Simulation summary

Calculations on subsurface C interstitial at the Al-terminated Al3Ti(110) surface (C coverage of 1.4 atoms/nm², most favorable site 2.15 to 5 Å beneath the surface) with rev-vdW-DF2 yield a height of C above the clean surface's top atoms of -5.30 Å, a distance from C to the nearest Al of 2.00 Å, a distance from C to the nearest Ti of 2.01 Å and a Bader charge of C of -2.74 e.